First-principles data

Formula & Case & Method & Remark & Average number of molecule–surface bonds [per molecule] & Adsorbate–substrate bond distance r(O–W) [Å] \\
\hline
pristine (001) facet of monoclinic-phase WO$_{3}$ & ordered monolayer of the phosphonic acid C7H9O3P (R-PO(OH)2 → RPO3H* + H*, R = benzyl, H* on a surface anion), 1.84 molecules/nm², 1 per cell & rev-vdW-DF2 & protons moved, so the layer isn't quite the equation's product & 1 & 2.16 \\